wurtzite AlN (space group P63mc), Mg on Al's site next to Ti on Al's site, charge -1, spin 1/2, about Cs symmetry, nucleus: Al with 4 N at 1.87 to 1.91 Å, 3.18 Å from the atom with the most spin, mean of 2 alike by PBEsol on HSE06 geometries (remark: the isotropic part lacks core polarization) => isotropic component of the aluminum-27 hyperfine interaction 11.4 MHz, b(²⁷Al) = (A_∥ − A_iso)/2 1.18 MHz
corundum (Al2O3), vacancy-Zn pair (V_{Al}–Zn_{Al}), charge -1, spin 3/2, about C1 symmetry, nucleus: Al with 6 O at 1.82 to 2.00 Å, 3.71 Å from the atom with the most spin, mean of 2 alike by PBEsol on HSE06 geometries (remark: the ground state is unsure; the isotropic part lacks core polarization) => isotropic component of the aluminum-27 hyperfine interaction -6.00 MHz, b(²⁷Al) = (A_∥ − A_iso)/2 0.33 MHz